Calculated properties

BiScCr$_2$O$_6$ (R3) was studied in HSE06 hybrid DFT, where its calculated band gap equals 3.70 eV. Ba$_2$Zr$_6$PCl$_{17}$ (I4/m) was studied in r2SCAN+rVV10, where its mean Bader basin volume (Ba) equals 27.3 Å³, its mean Bader basin volume (Zr) equals 13.4 Å³, its mean Bader basin volume (P) equals 21.8 Å³ and its mean Bader basin volume (Cl) equals 29.3 Å³. Within r2SCAN meta-GGA, Ta$_2$NbRh (Fm-3m) is found to have a states at Fermi level with spin-orbit coupling of 0.48 per eV per atom and a cohesive energy with spin-orbit coupling of 6.96 eV/atom. MnNi$_6$In (P4/mmm) was studied in r2SCAN meta-GGA, where its electrons per atom (filled shells, Mn 3d) equals 5.7, its band centre from the Fermi level (filled shells, Mn 3d) equals -2.57 eV, its electrons per atom (filled shells, Ni 3d) equals 8.8, its band centre from the Fermi level (filled shells, Ni 3d) equals -1.95 eV, its electrons per atom (filled shells, In 5s) equals 1.3 and its band centre from the Fermi level (filled shells, In 5s) equals -6.79 eV. Ba$_2$LaAg$_5$Se$_6$ (C2/m) was studied in r2SCAN+rVV10, where its electrons per atom (filled shells, Ag 4d) equals 9.8, its band centre from the valence band top (filled shells, Ag 4d) equals -3.75 eV, its electrons per atom (filled shells, Ba 5p) equals 6.0, its band centre from the valence band top (filled shells, Ba 5p) equals -12.99 eV, its electrons per atom (filled shells, La 5d) equals 1.9 and its electrons per atom (filled shells, La 4f) equals 0.2. Within r2SCAN meta-GGA, Cu4Al (P21/m) is found to have a unscreened plasma energy of free electrons of 7.69 eV, a least unscreened plasma energy over polarisations of 6.56 eV, a lowest plasmon of 13.84 eV, a plasmonic quality −ε1/ε2 at 633 nm of 2.6, a sunlight absorbed by an opaque piece of 22 % and a daylight through a 10 nm film of 43 %. Rh$_3$PtZn$_4$ (P4/mmm) was studied in r2SCAN meta-GGA, where its colour CIELAB (L*) equals 78, its colour CIELAB (a*) equals -1, its colour CIELAB (b*) equals 1 and its colour CIELAB (C*) equals 2. Nb$_{12}$PtSn$_3$ (Pmmm) was studied in r2SCAN meta-GGA, where its states at the Fermi level per eV per atom of its element (Nb 4d) equals 1.19, its states at the Fermi level per eV per atom of its element (Pt 5d) equals 0.60, its states at the Fermi level per eV per atom of its element (Sn 5s) equals 0.020 and its states at the Fermi level per eV per atom of its element (Sn 5p) equals 0.19. KTlBaCl6 (P-31c) was studied in r2SCAN+rVV10, where its band centre from the valence band top (filled shells, Ba 5p) equals -10.51 eV, its electrons per atom (filled shells, Cl 3p) equals 5.6 and its band centre from the valence band top (filled shells, Cl 3p) equals -0.93 eV. Mg$_2$PuIrO$_8$ (Cmmm) was studied in r2SCAN meta-GGA, where its energy above hull equals 37 meV/atom, its cohesive energy equals 5.15 eV/atom, its density equals 7.39 g/cm³ and its formation energy with spin-orbit coupling equals -2.167 eV/atom. LaFeNi$_3$Cu (P-6m2) was studied in r2SCAN meta-GGA, where its colour CIELAB (L*) equals 82, its colour CIELAB (a*) equals 3, its colour CIELAB (b*) equals 3 and its colour CIELAB (C*) equals 4. Hf$_2$Rh$_5$Ir (Pbam) was studied in r2SCAN meta-GGA, where its volume equals 15.1 Å³/atom. KZnSb (P63/mmc) was studied in HSE06 hybrid DFT, where its calculated band gap equals 1.42 eV. Sc$_5$Ru$_4$Pt (P4/mmm) was studied in r2SCAN meta-GGA, where its mean Bader basin volume (Sc) equals 10.0 Å³, its mean Bader basin volume (Ru) equals 22.7 Å³ and its mean Bader basin volume (Pt) equals 24.2 Å³. Within r2SCAN meta-GGA, NbCrSi (P-62m) is found to have a bulk modulus of 174 GPa. Cs$_2$CdSnO$_4$ (I-4) was studied in r2SCAN meta-GGA, where its volume equals 21.2 Å³/atom.